{"compound": "Sc2AgZn", "space_group": "Pmma", "method": "r2SCAN-L", "density of states within about 0.4 eV of the Fermi energy [states/eV per atom]": 0.881}
{"compound": "CaGe2P2", "space_group": "R-3m", "method": "MS-B86bl", "density of states within about 0.4 eV of the Fermi energy [states/eV per atom]": 0.106}
{"compound": "intermetallic TiAl₃", "space_group": "I4/mmm", "method": "r²SCAN", "density of states within about 0.4 eV of the Fermi energy [states/eV per atom]": 0.351}
{"compound": "tantalum molybdenum nitride TaMoN", "space_group": "P4/nmm", "method": "WC", "density of states within about 0.4 eV of the Fermi energy [states/eV per atom]": 0.282}
{"compound": "GaSn₇Si₆Ge₁₀", "space_group": "P1", "system": "pair arrangement: intermediate", "method": "AM05", "remark": "doubtful", "density of states within about 0.4 eV of the Fermi energy [states/eV per atom]": 0.123}
{"compound": "antiperovskite Sc₃InN", "space_group": "Pm3̄m", "method": "AM05", "density of states within about 0.4 eV of the Fermi energy [states/eV per atom]": 0.451}
{"compound": "SnSi₃C₂Ge₂", "space_group": "Pm", "system": "substitutional In on the Sn site (InSn) (site 1 of 2), site fraction 1/4", "method": "r²SCAN", "density of states within about 0.4 eV of the Fermi energy [states/eV per atom]": 0.092}
{"compound": "Ta₄SnC₂As", "space_group": "P6̄m2", "system": "substitutional Zr on the Ta site (ZrTa) (site 1 of 2), site fraction 1/16", "method": "r2SCAN+SOC", "density of states within about 0.4 eV of the Fermi energy [states/eV per atom]": 0.373}
{"compound": "PtPd2Ni5", "space_group": "Pmm2", "method": "r2SCAN+rVV10", "remark": "doubtful: the cells may be in different spin or electronic states, so their differences needn't come from the stated change", "density of states within about 0.4 eV of the Fermi energy [states/eV per atom]": 1.131, "spin polarization P close to the Fermi level [%]": -72.06}
{"compound": "Sc₃GeN₂", "space_group": "P6₃/mmc", "system": "neutral N self-interstitial (Nᵢ), 36 atoms per supercell", "method": "r²SCAN", "density of states within about 0.4 eV of the Fermi energy [states/eV per atom]": 0.208}
{"compound": "titanium vanadium niobium oxide TiV₂NbO₈", "space_group": "Cmm2", "system": "substitutional W on the Nb site (W_Nb), site fraction 1/4", "method": "PBEsol", "density of states within about 0.4 eV of the Fermi energy [states/eV per atom]": 0.396, "spin polarization P close to the Fermi level [%]": 75.69, "net spin magnetic moment per cell [μ_B]": 12.98, "largest on-site spin moment [μ_B]": 1.271}
{"compound": "Sc3Rh4Zn", "space_group": "R-3m", "method": "LDA", "remark": "doubtful: the k-mesh, or the interpolation on it, may be too coarse", "density of states within about 0.4 eV of the Fermi energy [states/eV per atom]": 0.327}
{"compound": "MoSi2-type Ti2Pd", "space_group": "I4/mmm", "method": "rev-vdW-DF2", "density of states within about 0.4 eV of the Fermi energy [states/eV per atom]": 0.801}
{"compound": "Nb3Cu", "space_group": "P4/nmm", "system": "neutral Nb vacancy (next to 1 Cu and 13 Nb), 32-atom cell", "method": "HISS", "density of states within about 0.4 eV of the Fermi energy [states/eV per atom]": 0.679}
{"compound": "intermetallic Ba₂Ag₄Ga₃Al", "space_group": "C222", "system": "substitutional Cu on the Ag site (CuAg) (site 1 of 3), site fraction 1/12", "method": "HSE06", "remark": "doubtful: the cells may differ in a second way, such as a distortion that only some of them made, so their differences needn't come from the stated change", "density of states within about 0.4 eV of the Fermi energy [states/eV per atom]": 0.472}
{"compound": "intermetallic ZnInAl₁₀", "space_group": "C2/m", "method": "HSE06", "density of states within about 0.4 eV of the Fermi energy [states/eV per atom]": 0.301}